Calculated properties

ordered Sn0.5Ge0.5Se0.5S0.5 (space group #26)
functional: r²SCAN+rVV10
magnetic moment per atom: 0.00 μB per atom

ZnAlON (space group #156), temperature: 300, grain: 20
functional: hybrid DFT (HSE06)
κ_ph at 300 K along the most thermally conductive direction, from the BTE at the HSE06 level: 67.59 W/m-K
HSE06-BTE average κ_lat at 300 K with no isotope scattering: 67.10 W/m-K
fractional four-phonon scattering rate Γ_4/Γ_tot of heat-carrying phonons at 300 K from the HSE06 Boltzmann transport equation (BTE): 5.4 %
MFP below which phonons contribute 50% of κ_lat at 300 K (HSE06, BTE): 192.6 nm
lattice thermal conductivity κ_a at 300 K (Boltzmann transport, HSE06 hybrid functional): 67.59 W/m-K
phononic thermal conductivity κ_ph parallel to the crystallographic b axis at 300 K from the BTE at the HSE06 level: 67.59 W/m-K

Hf2BAs (space group P63/mmc), spin-orbit: if heavy
functional: the Boltzmann equation for a metal (on r²SCAN's electron-phonon coupling, with PBEsol's spin-orbit correction)
resistivity due to phonon scattering at 300 K, calculated with the r2SCAN functional and any correction for spin-orbit interaction: 20.51 micro-ohm cm
electrical resistivity due to phonon scattering at 300 K in the direction of highest conductivity (r²SCAN plus any spin-orbit coupling correction): 18.61 micro-ohm cm
ratio of worst-direction to best-direction resistivity in r2SCAN, after any SOC correction: 1.38
electron λ_mfp (300 K, r2SCAN, any SOC correction applied): 10.7 nm
Drude scattering time τ at 300 K: 15.8 fs
ρ(300 K) for 8 nm × 8 nm wire (r2SCAN, SOC-corrected where applicable): 35.6 micro-ohm cm

ZnO (space group #136), temperature: 300
functional: DFT (r2SCAN)
c-axis lattice thermal conductivity at 300 K from the Boltzmann transport equation with r2SCAN: 28.84 W/m-K
phonon thermal conductivity divided by linear expansion coefficient at 300 K from r2SCAN: 7.70 MW/m
measured: ZnO (P63mc): thermal conductivity = 54 W/(m K) (single crystal, along c, 300 K)

calcite-type AlBO3 (space group R-3c), temperature: 300
functional: hybrid DFT (HSE06)
κ_ph at 300 K along the most thermally conductive direction, from the BTE at the HSE06 level: 42.94 W/m-K
HSE06-BTE average κ_lat at 300 K with no isotope scattering: 42.75 W/m-K
fractional four-phonon scattering rate Γ_4/Γ_tot of heat-carrying phonons at 300 K from the HSE06 Boltzmann transport equation (BTE): 3.0 %
MFP below which phonons contribute 50% of κ_lat at 300 K (HSE06, BTE): 35.5 nm
lattice thermal conductivity κ_a at 300 K (Boltzmann transport, HSE06 hybrid functional): 42.94 W/m-K
phononic thermal conductivity κ_ph parallel to the crystallographic b axis at 300 K from the BTE at the HSE06 level: 42.94 W/m-K

Mg2BeTa6O11 (space group #156)
functional: DFT (r2SCAN)
ρ_calc: 9.70 g/cm3
energy above the convex hull of competing phases: 69 meV/atom
cohesive energy (E_coh): 6.92 eV per atom

NbCd4 (space group #139)
functional: DFT (r2SCAN)
magnetic moment per atom: 0.00 μB per atom

Na4Cl (space group #166)
functional: isotropic Eliashberg theory in r²SCAN
r2SCAN superconducting transition temperature from isotropic Eliashberg theory: 0.0 K

Rb2NaSbSeS3 (space group Cm)
functional: r²SCAN+rVV10
remark: without LO-TO splitting
highest optical phonon frequency at Γ: 365 1/cm

PtIn2 (space group Fm-3m)
functional: DFT (r2SCAN)
bulk modulus: 108 GPa

ordered Cd0.5Zn0.5As2 (space group #9)
functional: hybrid DFT (HSE06)
calculated energy band gap: 1.67 eV

ReSeS (space group P-1), temperature: 300
functional: Boltzmann equation in r²SCAN+rVV10
average κ_L at 300 K (BTE, r2SCAN): 28.49 W/m-K
300 K lattice thermal conductivity (LTC) in the lowest-κ direction from r2SCAN Boltzmann transport calculations: 1.29 W/m-K
lattice thermal conductivity anisotropy κ_max/κ_min at 300 K (dispersion-corrected r2SCAN): 36.1
mean fractional phonon linewidth ⟨Γ/ω⟩ at T = 300 K from vdW-corrected r²SCAN: 0.3 %
off-diagonal fraction κ_OD/κ_L at 300 K (BTE, r2SCAN): 0.00 %

Mg3ZnS4 (space group P-43m), temperature: 300
functional: Boltzmann equation in PET-MAD, on a structure that the potential relaxed and DFT didn't
MLIP-BTE ⟨κ_lat⟩ at 300 K: 20.97 W/m-K
BTE-calculated κ_latt in the direction of easiest heat flow at 300 K (ML interatomic potential): 20.97 W/m-K
lattice thermal conductivity along the least conductive direction at 300 K (BTE, machine-learned potential): 20.97 W/m-K
highest-to-lowest directional ratio of lattice thermal conductivity κ_l at 300 K obtained by solving the BTE with a machine learning potential (MLP): 1.00
mean lattice contribution to the thermal conductivity at 300 K with all elements monoisotopic (Boltzmann equation, machine-learnt potential): 22.37 W/m-K
average phonon linewidth-to-frequency ratio at 300 K from the Boltzmann transport equation with a machine-learned interatomic potential: 0.65 %

Sr3YO4 (space group C2/m)
functional: r²SCAN+rVV10
ρ_calc: 5.44 g/cm3
energy above the convex hull of competing phases: 84 meV/atom
cohesive energy (E_coh): 5.75 eV per atom
N(E_F): 0.19 per eV per atom

KPrSnTe3 (space group #156)
functional: r²SCAN+rVV10
remark: 4f moments left out
magnetic moment per atom: 0.00 μB per atom

Ti4MoAl (space group Cmmm)
functional: DFT (r2SCAN)
formation energy from the elements: -0.21 eV per atom